First-principles data

1. SnV₄O₁₂ [P-1, #2]: r2SCAN shear modulus μ 31 GPa, modulus of elasticity in tension 76 GPa
2. Pd₄Au₃ [Immm, #71]: r2SCAN shear modulus μ 35 GPa, modulus of elasticity in tension 99 GPa
3. GdPdBi [F-43m]: r2SCAN shear modulus μ 40 GPa, modulus of elasticity in tension 104 GPa [measured: Young's modulus = 102 GPa (half-Heusler, polycrystal, PEM)]
4. Ga₄GeO₇ [Pmn2₁, #31]: r2SCAN shear modulus μ 23 GPa, modulus of elasticity in tension 59 GPa
5. FeBi₂ [I4/mcm, #140]: r2SCAN shear modulus μ 19 GPa, modulus of elasticity in tension 52 GPa
6. LaAgIn₅ [P4/mmm, #123]: PBEsol shear modulus μ 26 GPa, modulus of elasticity in tension 67 GPa
7. Ti2Bi [I4/mmm]: r2SCAN+rVV10 shear modulus μ 35 GPa, modulus of elasticity in tension 92 GPa
8. Sc₃Se₄ [C2/m, #12]: r2SCAN+rVV10 shear modulus μ 49 GPa, modulus of elasticity in tension 119 GPa
9. ZnMnAl₄S₈ [P-4, #81]: r2SCAN+rVV10 shear modulus μ 28 GPa, modulus of elasticity in tension 71 GPa
10. Ti₃Cu₄Ga₄ [Immm, #71]: r2SCAN shear modulus μ 60 GPa, modulus of elasticity in tension 156 GPa
11. Ag₂MnSnS₄ [I-4, #82]: r2SCAN shear modulus μ 14 GPa, modulus of elasticity in tension 39 GPa
12. LaCuTeS [P2₁/c, #14]: r2SCAN+rVV10 shear modulus μ 37 GPa, modulus of elasticity in tension 94 GPa
13. Y₄Pd₃Ga [Pmm2, #25]: r2SCAN shear modulus μ 27 GPa, modulus of elasticity in tension 72 GPa
14. KPrTe₂ [R-3m, #166]: r2SCAN+rVV10 shear modulus μ 19 GPa, modulus of elasticity in tension 46 GPa
15. Tb₃Ni₁₃B₂ [P6/mmm, #191]: r2SCAN+rVV10 shear modulus μ 86 GPa, modulus of elasticity in tension 222 GPa
16. K₂Zn₃SnP₄ [Cm, #8]: r2SCAN+rVV10 shear modulus μ 32 GPa, modulus of elasticity in tension 78 GPa